With PET-MAD-S 1.6 (machine-learned potential), we obtain for a neutral Rh-site vacancy (7-fold site) in La₃Rh₇Au₂ in C2/m, monoclinic (36-atom supercell, referenced to the pure elements) a formation enthalpy of 1.6 eV.
With PBEsol, we obtain for Ni replacing Li (3-fold site) in anticotunnite Li₂O (1 out of 32) a substitution energy E_sub of 3.8 eV.
Calculations on Cd₂OSe (110) in I4̄2d, tetragonal (7.9 Å thick) with LDA yield a calculated smallest direct gap of 0.747 eV.
With r²SCAN+rVV10, we obtain for a neutral Co vacancy in W2CoPt in I4/mmm (36-atom cell, from the pure elements) a formation enthalpy of 2.4 eV.
With PET-OMat-S (machine-learned potential), we obtain for a neutral interstitial B atom in Nb₇Au in P4/mmm, tetragonal (32-atom simulation cell, Au-rich chemical potentials) a formation enthalpy of 0.7 eV.
With HISS, we obtain for S substituting for O (site 2 of 2) in a sheet of ScOI (1 in 8) a calculated maximum bandgap in the neighbourhood of the Fermi energy of 3.457 eV and a calculated highest occupied to lowest unoccupied eigenvalue gap of 3.457 eV.
Calculations on the (001) surface of TaV2Si6 in C222 (19.2 Å film) with PBEsol yield a calculated bandgap of 0.0 eV.
Calculations on Re replacing Sn in CdSnP₂ chalcopyrite (1 out of 10) with PBEsol yield a total spin moment per cell of 1 Bohr magnetons and a largest local spin magnetic moment μ_spin of 0.358 Bohr magnetons.
Calculations on BaPdIn in P213 with r2SCAN yield an average volume per atom of 31 A^3/atom.
Calculations on a 2D slab of Ti₂PS₂ in R3̄m, rhombohedral (thickness of 3 layers) with r²SCAN+D3(BJ) yield a work function Φ of 5.7 eV.
Calculations on CuAgCdSiS₂Te₂ in C2, monoclinic with PBEsol yield an E_mix (ref. Cu₂CdSiS₂Te₂ and Ag₂CdSiS₂Te₂, both Fmm2) of -1.492 meV atom⁻¹.
With r²SCAN+rVV10, we obtain for BaBe₂N₂ in I4/mcm, tetragonal a calculated smallest direct gap of 1.623 eV.